TiThBr8 (Cm) | an independent-particle absorption spectrum (r2SCAN+rVV10, shifted to HSE06's gap) | Δn at 589 nm 0.063 | index of refraction n for 589 nm light 2.10 | theoretical offset of the absorption edge above E_g 0.26 eV
CuPtMg2 (Fm-3m), wavelength: 532, thickness: 10 | PBEsol, from the optical spectrum | conduction-electron plasma energy 7.61 eV
Hg3V2O8 (P21/c) | HSE06 | theoretical electronic band gap 3.96 eV
Bi3Pt2 (P6_3/mmc) | r2SCAN+rVV10 | net magnetization 0.00 μB/atom
Na4MgCr3O12 (Ia-3) | r²SCAN | ρ_calc 3.12 g cm⁻³ | energy relative to competing phases -5 meV per atom | cohesion energy 4.66 eV per atom
Pm2AuZn (P4/mmm) | r²SCAN | formation energy from the elements -0.62 eV per atom
InSbF6 (R-3) | r2SCAN, of the electrons alone, at long wavelengths | refr. index 1.643 | refractive index anisotropy (Δn) 0.035
RbClF4 (I4/mcm) | r2SCAN+rVV10 | ρ_calc 3.02 g cm⁻³ | energy relative to competing phases 13 meV per atom | cohesion energy 2.54 eV per atom
GaAc3 (Cmcm) | PBE | ρ_calc 8.14 g cm⁻³ | energy relative to competing phases 49 meV per atom | cohesion energy 3.63 eV per atom | N(E_F) 1.62 per eV per atom
MnZrNaH6 (P3m1) | r²SCAN | net magnetization 0.00 μB/atom
Sn3PtBa (I4mm) | PBEsol | 300 K nanowire resistivity for a square cross section 8 nm on a side 40.4 micro-ohm cm
LiTiPtIn (F-43m) | r²SCAN | total (electronic + ionic) dielectric constant 29.5
Ra2Pt (Fd-3m) | anisotropic Eliashberg theory in PBEsol | T_c (aniso. Eliashberg) 0.0 K
SrOs4As12 (Im-3) | r²SCAN | ρ_calc 9.18 g cm⁻³ | energy relative to competing phases 14 meV per atom | cohesion energy 4.40 eV per atom | N(E_F) 0.77 per eV per atom
ordered SnTe0.5Se0.5 (R3m) | an independent-particle absorption spectrum (r2SCAN, shifted to G0W0's gap) | optical absorption coefficient α at 1064 nm 25.46 per μm | Δn at 1064 nm 0.687 | index of refraction n for 1064 nm light 6.69 | theoretical offset of the absorption edge above E_g 0.02 eV
EuNbN2 (R-3m) | PBEsol, quasi-harmonic to first order | average linear thermal expansion coefficient from 300 to 1000 K calculated with PBEsol 9.7 ppm/°C | direction-averaged linear CTE at room temperature from PBEsol 8.5 ppm/°C | Grüneisen γ (PBEsol, 300 K) 1.95